r²SCAN run on ScNb2Al3 [#65] finished: average energy of a set of vacancies = 1.72 eV
r²SCAN run on Sc4Zr2Cu8Be12Zn3 [#12] finished: average energy of a set of vacancies = 1.68 eV
r²SCAN run on PaCo2Si2 [I4/mmm] finished: average energy of a set of vacancies = 2.64 eV
r²SCAN run on ThCoGe [#194] finished: average energy of a set of vacancies = 1.66 eV
GGA-PBEsol run on HfZr4Ge3 [#140] finished: average energy of a set of vacancies = 2.40 eV
r²SCAN run on ScTa4Ge3 [#140] finished: average energy of a set of vacancies = 1.94 eV
r²SCAN run on MoCrAl3Si [#5] finished: average energy of a set of vacancies = 1.96 eV
r²SCAN run on ScZr4Co2Ni3Sn5 [#5] finished: average energy of a set of vacancies = 2.60 eV
r²SCAN run on CaCo2Si2 [#139] finished: average energy of a set of vacancies = 2.41 eV
r²SCAN run on V4Re [#87] finished: average energy of a set of vacancies = 3.43 eV
r²SCAN run on Hf3IrSi3 [#12] finished: average energy of a set of vacancies = 1.61 eV
r2SCAN+rVV10 run on YNiSi2 [Cmcm] finished: average energy of a set of vacancies = 1.90 eV
r²SCAN run on Nd2CuGa3 [#44] finished: average energy of a set of vacancies = 1.84 eV
r²SCAN run on Ca3Mg4Si4 [#71] finished: average energy of a set of vacancies = 1.05 eV
r2SCAN+rVV10 run on Pt7AuSb16 [#2] finished: average energy of a set of vacancies = 1.72 eV
r²SCAN run on Zr4TaGe3 [#140] finished: average energy of a set of vacancies = 2.20 eV
r²SCAN run on Ca2NiSi3 [C2221] finished: average energy of a set of vacancies = 1.77 eV
r²SCAN run on Mg2RhCu3 [#194] finished: average energy of a set of vacancies = 1.19 eV
r²SCAN run on Zr3Ir4Si4 [#71] finished: average energy of a set of vacancies = 1.94 eV
r²SCAN run on Mn2Al [#139] finished: average energy of a set of vacancies = 1.77 eV
r²SCAN run on TaNi [#51] finished: average energy of a set of vacancies = 1.64 eV
r²SCAN run on MgCu6Ga6 [#71] finished: average energy of a set of vacancies = 0.40 eV
r²SCAN run on ScPtAl [P-62m] finished: average energy of a set of vacancies = 1.67 eV
r²SCAN run on Y2MgCu2 [#127] finished: average energy of a set of vacancies = 1.37 eV